When vacancy-ordered double perovskite rubidium hexachlorostannate (Fm3̄m) is calculated with WC, the m_e* is 0.44 m₀. When tetragonal TiSnS₄ (P4̄m2) is calculated with mBEEF, the direction-averaged hole mass m_h (harmonic mean) is 0.685 m₀. We ran MACE-MPA-0 (machine-learned potential) on LaRhSi2 (Cmcm) (-1% uniaxial strain along [010]) and found that its E_strain is 0.779 meV atom⁻¹ and its σ_uniaxial (tensile > 0) is -1.274 GPa. When monoclinic YAlTa₂O₈ (P2) is calculated with DFT-r2SCAN, the formation energy per atom is -3.34 eV/atom. When cubic HfLi₄Zn (F4̄3m) is calculated with DFT-PBEsol, the atomic volume is 15.5 Å³ per atom. When tetragonal Ba₂CdF₆ (I4/mmm) is calculated with HSE06+BSE, the lowest direct exciton binding energy is 1.394 eV, the lowest dipole-allowed exciton energy is 5.646 eV and the refractive index at 589 nm including excitonic effects is 1.617. We ran DFT-HSE06 on monoclinic Ga₃BN₃P (Cm) (at 6 GPa) (remark: doubtful) and found that its calculated E_gap is 0.54 eV. When PdCoO₂ delafossite (+3.6% shear strain between [1-100] and [0001]) is calculated with DFT-PBEsol, the DOS within ~0.2 eV of E_F is 0.172 states/eV per atom, the mean magnitude of the group velocity on the Fermi surface is 4.983 10⁵ m/s, the E_strain is 2.500 meV atom⁻¹ and the σ_shear is 2.187 GPa. We ran DFT-HSE06 on hexagonal dinickel boride (P6₃/mmc) and found that its DOS within ~0.2 eV of E_F is 0.381 states/eV per atom. When monoclinic Ir₂O₂BrCl₃ (C2) is calculated with DFT-HSE06, the calculated E_gap is 0.00 eV. We ran r²SCAN+rVV10 on monoclinic PtSi₂O₄ (P2₁/c) (-2% uniaxial strain along [100]) (remark: doubtful) and found that its direction-averaged hole mass m_h (harmonic mean) is 0.702 m₀. We ran DFT-HSE06 on tetragonal Sb₂InSn (P4/mmm) and found that its elastic stiffness coefficient c44 is 13.97 GPa, its VRH Poisson's ratio is 0.325, its longitudinal wave speed c_L in a polycrystal is 3.528 km s⁻¹, its v_t (polycrystal) is 1.796 km s⁻¹ and its Debye temperature Θ_D from the average sound velocity is 196.5 K.